r²SCAN gives Rh3Ge in Pm-3m, No. 221 a mean atomic volume of 13.8 Å³ per atom. r2SCAN+rVV10, from the optical spectrum gives Y3C2 in P-3m1 a Drude plasma frequency of 2.04 eV. GGA-PBEsol predicts that LiMgAuIn in F-43m, No. 216 (wavelength: 633, thickness: 10) has a polarised reflectance contrast ΔR at 633 nm of 0 points. r²SCAN gives Au3TlGe in Amm2, No. 38 an enthalpy of formation of -0.03 eV/atom. r²SCAN predicts that rubidium metatitanate in Cmcm, No. 63 has a ρ_calc of 4.23 g cm⁻³, a formation energy with respect to competing phases of -38 meV per atom and an energy of cohesion of 5.07 eV/atom. HSE gives LiHfON in Pmmn, No. 59 an enthalpy of formation of -2.24 eV/atom. Boltzmann equation in r2SCAN+rVV10 predicts that Dy4O3Cl6 in P-31m, No. 162 (temperature: 300) has a directionally averaged lattice thermal conductivity κL at 300 K from the r2SCAN phonon BTE of 3.89 W/mK, a lattice thermal conductivity along the least conductive direction at 300 K (BTE, r2SCAN) of 0.40 W/mK, a maximum-to-minimum directional phonon thermal conductivity ratio at 300 K from vdW-corrected r²SCAN of 13.9, a mean relative phonon linewidth at 300 K (dispersion-corrected r2SCAN) of 2.2 % and a coherence fraction κC/(κP + κC) at 300 K from r2SCAN BTE calculations of 9 %. r²SCAN predicts that CaGa2Se2Br2 in P3m1, No. 156 has a high-frequency dielectric constant ε∞ (r2SCAN) of 5.10. r2SCAN+U+rVV10 predicts that Li2MnBr4 in Cmmm, No. 65 has a ρ_calc of 3.97 g cm⁻³ and a formation energy with respect to competing phases of 0 meV per atom. r2SCAN+rVV10 gives AgSbF4 in C2221, No. 20 a mean atomic volume of 15.5 Å³ per atom. r2SCAN, of the electrons alone, at long wavelengths gives Tm3ScTe6 in C2/m, No. 12 an index of refraction (n) of 2.964 and a double refraction of 0.200. HSE gives Cu2CdO2 in I41/amd, No. 141 a calculated VBM–CBM gap of 1.44 eV.